First-principles data

With r2SCAN+SOC, we obtain for hexagonal Al3 Au1 Pt2 Zr3 [P$\bar{6}$2m] a density of states N(E) averaged over approximately E$_{F}$ ± 0.2 eV of 0.468 states/eV per atom.